We ran r²SCAN+rVV10//rev-vdW-DF2 on BH$_3$* → BH$_2$* + H* on Ru(0001) precovered with 5.9 Cl/nm² (1.02 nm² cell) (remark: not checked against measurements) and found that its Δ$_r$E for separately adsorbed species is -0.34 eV. We ran r²SCAN+rVV10 on the reaction O-H* + RuCp2 → O-Ru(C5H5)* + CpH (RuCp2 = bis(cyclopentadienyl)ruthenium) on Cu$_2$O(100) model of the Cu native oxide, with 5.6 bridging OH sites per nm² (1.43 nm² cell) (remark: not checked against measurements) and found that its reaction energy before product desorption, relative to the separated reactants is 0.49 eV, its reaction energy between isolated reactants and isolated products is 1.32 eV and its desorption energy E$_{des}$ of the gas-phase product is 0.83 eV. We ran binary-encounter-Bethe (BEB) theory on Hartree-Fock orbitals with an ωB97M-V threshold on gaseous SiCl2(NHMe2) (name: dichloro(dimethylamine)silicon) (remark: not checked against measurements) and found that its maximum total EI cross section is 17.3 Å² and its electron impact energy at maximum σ$_{ion}$ is 70 eV. We ran HSE06 on r²SCAN geometries on an O atom (bonded to 3 In; 3.44 Å from the defect) at an O vacancy (charge 0; the missing O was bonded to 1 In, 1 Ga and 1 Zn; nearest metals Ga at 1.5 Å, In at 1.9 Å, Zn at 2.5 Å, Ga at 3.4 Å and Zn at 3.5 Å) in amorphous mixed oxide of indium, gallium and zinc in the atomic proportions 2:1:1 (remark: such values missed their lab check; a learned potential made the glass) and found that its nuclear quadrupole coupling constant C_Q of ¹⁷O is 4.36 MHz. We ran RPBE on vacancy-assisted diffusion of substitutional silver on niobium sites in bcc Nb (path: the lowest for long-range travel) (remark: a rival form or path lies close; the same calculation in PBEsol missed its lab check) and found that its migration volume (positive if pressure raises the barrier) is 1.2 Å3, its lowest slope of migration energy vs. tensile biaxial strain in the (110) plane among hop orientations is -78 meV/%, its biaxial strain sensitivity of the activation energy for migration, (110) plane, tension positive, signed maximum over orientations is 65 meV/% and its dE_m/dε (uniaxial stress ∥ [100], tensile ε > 0) is -4 meV/%. When the reaction RuO4 → RuO4* (with its Ru=O added across a bond of the surface's Si, which opens) on a-SiO$_2$ with 4.1 F/nm² (1.45 nm² cell, gas at 10 Pa) is calculated with transition-state theory on r²SCAN+rVV10 (remark: this method missed its lab check on sticking probabilities; a higher saddle may lie on the way; an unconfirmed saddle; one patch of a glass that a learned potential made; the product is barely a minimum; the slab has a lower form; with estimated vibrations), the log10 k$_r$ (reverse reaction, k$_r$ in s⁻¹) at 250 °C is 12.6. We ran RPBE//rev-vdW-DF2 on surface-bound CHCCCH on IrSi (011) in the b < a < c axis setting, Si-terminated (remark: the same calculation in rev-vdW-DF2 missed its lab check) and found that its E$_{ads}$ (negative if bound) is -2.00 eV and its E$_{form}$ using CH$_4$ gas and H$_2$ gas as references is 7.01 eV. When the reaction RuO4 → RuO3* + O* at a full inhibitor layer of trimethoxy(phenyl)silane (bound by SiPh(OMe)3 → SiC8H11O2* + CH3O*; 1.1 per nm²), less one molecule per cell, on bare TiN(100) (1.78 nm² cell) is calculated with r²SCAN+rVV10 (remark: an unconfirmed saddle; other bonds change too), the QTAIM charge of the reacting Ti atom at the transition state is 1.93 e, the QTAIM charge of the reacting Ru atom at the transition state is 1.04 e and the QTAIM charge of the reacting O atom at the transition state is -1.10 e. We ran PBE0-D3(BJ)/SMD//B3LYP-D4 on Hf–O bond cleavage in Hf(OH)$_3$-OHf(OH)$_3$ (HfO$_2$ cluster model) by acetic acid in aqueous solution (3 further explicit waters, etchant at 1 mol/L, a path on which the metal first binds the new group) (remark: this method missed its lab check; includes the metal's uptake of water; the metal may hold too few waters; forms with a further bridge, which can be much lower, were left out) and found that its ΔG$_{RC}$ relative to isolated reactants (T = 25 °C) is -68.5 kJ/mol, its ΔG‡(TS1) vs. separated reactants (Hf–O formation, 25 °C) is -51.2 kJ/mol, its free-energy difference at 25 °C (first intermediate, with the bond intact and a non-water entering group attached to the metal, minus separated reactants) is -111.1 kJ/mol, its Gibbs free energy of the second intermediate (bond intact, new non-water ligand on the metal) relative to the separated reactants at 25 °C is -73.1 kJ/mol, its relative Gibbs energy of TS3 (Hf-O scission, 25 °C, separated reactants = 0) is -63.5 kJ/mol and its relative Gibbs energy of the post-reaction complex (25 °C, separated reactants as zero) is -72.9 kJ/mol. When pseudomorphic Co/c-TaN(100) with a clean substrate surface (1 monolayer) is calculated with r²SCAN+rVV10 (remark: depends on the slab's thickness, as the crystal is unstable; includes a change of the substrate itself; a soft, vacancy-free slab, unlike the real crystal; the slab's layers can slide, which moves energies by 0.2 eV), the work function is 4.49 eV, the d$_{min}$(first layer–N_sub) is 2.00 Å, the average Bader charge of the first-layer atoms is -0.07 e, the magnitude of the Hirshfeld spin moment per top-layer atom is 1.56 μ_B and the d-band center (ε$_d$) of the topmost layer relative to E$_F$ is -1.25 eV. We ran r²SCAN with semicore states on an O atom (bonded to 3 Ga at 1.82 to 1.97 Å) (the lower in coupling of 2 such) in amorphous ternary oxide containing indium and gallium in a mole ratio of 1 to 5 (defect-free, quenched sample 2) (remark: such values missed their lab check; a learned potential made the glass) and found that its nuclear quadrupole coupling constant C_Q of ¹⁷O is 5.37 MHz. When Br$_{\mathrm{O}}$ in rutile (TiO$_2$) is calculated with hybrid DFT (HSE06) (remark: a further charge may be stable; this method missed its lab check), the most positive thermodynamically stable charge state is 1 e and the q$_{min}$ (lowest stable charge state) is 0.00 e. When Ni$_2$VAl (Fm$\bar{3}$m, cubic) (r2SCAN structure) is calculated with PBEsol + Boltzmann transport with a constant mean free path (remark: not checked against measurements; the lattice has imaginary phonons at 295 K in one or more functionals), the three-axis average of the transverse orbital MR at a field-mean free path product of 100 T nm is 0.66 %, the three-axis average of the transverse orbital MR at a field-mean free path product of 1000 T nm is 38 %, the longitudinal orbital MR (three-axis average, field × mean free path = 100 T nm) is 0.26 % and the longitudinal orbital MR (three-axis average, field × mean free path = 1000 T nm) is 5.5 %. We ran PBE0-D3(BJ)/SMD//B3LYP-D4 with no outer waters on the aqueous conversion of [RuOF5]⁻ (octahedral, singlet) to [RuOF5]⁻ (octahedral, triplet) (remark: not checked against measurements; a closed shell was kept, though an open one is lower) and found that its change in standard Gibbs free energy at 25 °C is -8.1 kJ/mol. We ran rev-vdW-DF2 on the reaction CH3C(CH3)OH* → CH3C(CH2)OH* + H* on Ir(111) (remark: not checked against measurements) and found that its Δ$_r$E for separately adsorbed species is -0.34 eV. We ran ωB97X-D3(BJ) on gaseous TaEtCl4⁻ (doublet, anion of: tetrachloro(ethyl)tantalum) and found that its max. bond angle Cl-Ta-Cl is 177 deg. When gaseous Ru(allyl)(CO)⁺ (singlet, cation of: (allyl)(carbonyl)ruthenium) is calculated with B2GP-PLYP-D3(BJ)//ωB97X-D3(BJ), the triplet energy relative to the singlet (without ZPE) is 0.52 eV. When MoBr$_4$ adsorbed on the Mo(110) surface precovered with 8.0 × 10^14 N atoms/cm² (1.12 nm² cell) is calculated with rev-vdW-DF2 (remark: the layer rearranges into a higher form than its reference, and a lower one may exist; an adsorbed state may be short-lived; it may split as it lands), the q$_{Bader}$(ads) is -0.58 e, the adsorption-induced work function change is 0.23 eV and the maximum harmonic vibrational wavenumber of the adsorbate is 290 cm⁻¹. When a 5-layer stack of H-MoTe2 in AbA BcB AbA BcB AbA stacking (sites lettered from the bottom, anions in capitals) is calculated with DFT (LDA) (remark: not checked against measurements; the LDA lacks long-range dispersion), the interlayer adhesion energy per interface is 13.63 meV/Å^2. We ran r²SCAN+rVV10 on the reaction BuSH → SBu* + H* (by S-H scission, on the surface's metal atoms; BuSH = butanethiol) on W(110)-(2×1)-O (0.5 ML, threefold hollow sites) (1.13 nm² cell) (remark: this method missed its lab check on barriers) and found that its E$_{TS}$ − E$_{IS}$, with the adsorbed state as initial state (IS) is 0.33 eV and its ΔE‡ relative to the separated reactants is -1.06 eV. When RuAl (Pm$\bar{3}$m, cubic) (in uniaxial strain normal to (100), lateral lattice held) is calculated with DFT (r2SCAN) (remark: run without spin, though a magnetic state lies lower at the highest stress), the frequency of the softest non-translational phonon mode in a small supercell under 12% tensile strain (negative values denote imaginary modes) is 1.82 THz and the frequency of the softest non-translational phonon mode in a small supercell under 15% tensile strain (negative values denote imaginary modes) is 0.85 THz. When gaseous Pd(acac)⁺ (singlet, cation of: (acetylacetonato)palladium) is calculated with ωB97X-D3(BJ), the Hirshfeld charge q(Pd) is 0.83 e and the acac ligand charge (Hirshfeld) is 0.17 e. We ran r²SCAN+rVV10 on Ca-Hf co-doped wurtzite AlN with 16.7% Ca and 16.7% Hf on the cation sites ((0001) film at -3% biaxial strain, one quasi-random Al32Ca8Hf8N48 cell) (remark: not checked against measurements) and found that its piezoelectrically stiffened longitudinal sound velocity along the c axis is 7.87 km/s. When Si on N's site in wurtzite AlN (P63mc) (charge 0, spin 1/2, about C1 symmetry, nucleus: Al with 4 N at 1.87 to 1.90 Å, 4.84 Å from the atom with the most spin, mean of 2 alike) is calculated with r²SCAN on HSE06 geometries, the Voronoi spin population of the atom is 0.006 electrons.